DFT results

r2SCAN predicts that BaHfS3 (barium hafnium sulfide) (No. 194) has a formation energy of -2.11 eV/atom.
r2SCAN gives LaBiMgSiO6 (No. 146) a shear elastic modulus of 88 GPa and an elastic modulus (E) of 222 GPa.
r2SCAN+U+rVV10 gives NiO (Fm-3m) a largest atomic magnetic moment of 1.66 Bohr magnetons, a net magnetization of 0.00 T and an energetic preference for ferromagnetism over the lowest-lying alternative ordering of -113 meV per magnetic atom. As measured, it has an ordered moment of 1.8 μB (for Ni, neutron diffraction).
Boltzmann equation in r2SCAN gives TaBO4 (I41/amd) (temperature: 300) an average lattice thermal conductivity at 300 K from the Boltzmann transport equation with r2SCAN of 45.96 W m⁻¹ K⁻¹, a minimum over directions of the r2SCAN lattice thermal conductivity (LTC) at 300 K of 43.0 W m⁻¹ K⁻¹, a r2SCAN Boltzmann-transport lattice thermal conductivity anisotropy (highest/lowest direction) at 300 K of 1.20, an average phonon broadening relative to mode frequency at 300 K from the BTE with the r2SCAN functional of 0.65 % and a coherence fraction κC/(κP + κC) at 300 K from r2SCAN BTE calculations of 1.00 %.
r2SCAN+rVV10 predicts that Ga4Sb3Se4 (P312) has a formation energy of -0.44 eV/atom.
r2SCAN+rVV10 gives ordered BeTe0.8S0.2 (No. 9) a shear elastic modulus of 47 GPa and an elastic modulus (E) of 113 GPa.
Boltzmann equation in PET-MAD, on a structure that the potential relaxed and DFT didn't gives La10O10Se9 (P-1) (temperature: 300) an average κL at 300 K (MLIP, BTE) of 1.79 W m⁻¹ K⁻¹, a lattice thermal conductivity (LTC) along the highest-LTC direction, MLFF-based BTE, 300 K of 2.22 W m⁻¹ K⁻¹, a lattice contribution to the thermal conductivity at 300 K, minimized over direction (Boltzmann equation, ML interatomic potential) of 1.02 W m⁻¹ K⁻¹, a highest-to-lowest directional ratio of lattice thermal conductivity κl at 300 K obtained by solving the BTE with a machine learning potential (MLP) of 2.18, a Tr(κL)/3 of the isotope-pure crystal at 300 K from the phonon Boltzmann equation with an ML interatomic potential of 1.80 W m⁻¹ K⁻¹ and an average phonon broadening relative to mode frequency at 300 K from the BTE with a machine-learning force field of 2.63 %.
PBEsol gives Sc2PdAg (No. 225) an average volume per atom of 18.3 Å³/atom.
r2SCAN predicts that HfSnO4 (No. 18) has a phonon thermal conductivity κph in the direction where it is highest, from the Boltzmann equation with r2SCAN at 300 K of 14.88 W m⁻¹ K⁻¹.
r2SCAN predicts that a (1-10) slab of Ba4La4AlTi7O21N3 (No. 1) has a γ_surf of 1.08 J m⁻².
r2SCAN predicts that Mn3Ta2O8 (I41/a) has a shear elastic modulus of 46 GPa and an elastic modulus (E) of 124 GPa.
r2SCAN+U predicts that Mg3Ni2Mn3O8 (No. 166) (temperature: 300) has a four-phonon scattering fraction for heat-carrying modes at 300 K from the Boltzmann transport equation with r2SCAN+U of 5.7 % and a phonon mean free path at 50% cumulative lattice thermal conductivity at 300 K (BTE, r2SCAN+U) of 56.3 nm.